First-principles data

| compound | symmetry | method | result |
|---|---|---|---|
| Ge₅Te₆ | R-3m | r2SCAN+rVV10 | reflectance (450 nm) 68 %; reflectance (550 nm) 69 %; reflectance (633 nm) 62 %; reflectance (650 nm) 61 % |
| Pt₃PdBa₄ | Pmm2 | DFT (r2SCAN) | states at the Fermi level per eV per atom of its element (Ba 5d) 0.064; states at the Fermi level per eV per atom of its element (Pd 4d) 0.050; states at the Fermi level per eV per atom of its element (Pt 5d) 0.032 |
| Ce₂ONSe | P3m1 | DFT (r2SCAN) | volume 19.2 Å³ per atom |
| UBi₂Na₂S₆ | C2/m | r2SCAN+rVV10 | sizes of spin moments (with spin-orbit coupling, U) 1.77 μB |
| Ga₅Ir₆Ti | Immm | DFT (r2SCAN) | mean interband ε2 from 800 to 2500 nm 26 |
| Zr₂ON₂ | Cc | DFT (r2SCAN) | electron mass (along b) 1.1 m_e; electron mass (at 10° from [10−1]) 1.4 m_e; electron mass (at 21° from [101]) 3.1 m_e |
| brownmillerite FeMnCa₂O₅ | - | r2SCAN+U | largest spin moment within a sphere 3.67 μB; mean spin splitting in the top 1 eV of filled states 0.012 eV; mean spin splitting in the bottom 1 eV of empty states 0.005 eV; best other order less best altermagnet 4.6 meV per magnetic atom |
| NiCdNa₂F₆ | P2₁/c | r2SCAN+U | hole mass (along b) 1.2 m_e; hole mass (along a) 1.5 m_e; hole mass (normal to the ab plane) 45 m_e |